crystal & symmetry & method & result \\
\hline
apatite-type Ba$_5$V$_3$O$_{12}$F & - & HSE06 hybrid DFT & high-frequency dielectric constant 3.14; index of refraction (n) 1.77; birefringence magnitude 0.017; normal-incidence reflectivity from ε$_∞$ 0.077; high-frequency polarizability α$_∞$ 37.0 Å³ per formula unit \\
Sr4Fe4O11 & Cmmm & r2SCAN+U and PBEsol+U & high-frequency dielectric constant 9.46; ionic contribution to the dielectric constant 22.5; index of refraction (n) 3.08; birefringence magnitude 0.586; normal-incidence reflectivity from ε$_∞$ 0.259; high-frequency polarizability α$_∞$ 40.8 Å³ per formula unit \\
Mg$_6$VO$_8$ & Fm$\bar{3}$m, no. 225 & HSE06 hybrid DFT & high-frequency dielectric constant 3.27; index of refraction (n) 1.81; birefringence magnitude 0.000; normal-incidence reflectivity from ε$_∞$ 0.083; high-frequency polarizability α$_∞$ 15.2 Å³ per formula unit \\
NaO$_3$ & Imm2, no. 44 & HSE06 hybrid DFT & high-frequency dielectric constant 2.32; index of refraction (n) 1.52; birefringence magnitude 0.416; normal-incidence reflectivity from ε$_∞$ 0.043; high-frequency polarizability α$_∞$ 3.77 Å³ per formula unit \\